Simulation summary

According to DFT-r2SCAN, an O atom (bonded to 1 Ga and 3 Zn; 3.75 Å from the defect) at an O vacancy holding one H (charge -1; as H on metal; the missing O was bonded to 1 In and 3 Zn; nearest metals In at 1.4 Å, Zn at 2.2 Å, Zn at 2.4 Å, Zn at 3.0 Å and In at 3.2 Å) in amorphous InGaZnO4 (remark: such values missed their lab check; a learned potential made the glass; metals trap two of the electrons, and in HSE06 such forms are almost never as stable as charge +1; includes a lasting rearrangement of the glass; the sign means little, as η is near 1) has a NQCC C_Q for ¹⁷O of 3.50 MHz and a quadrupolar asymmetry parameter ηQ of 0.93.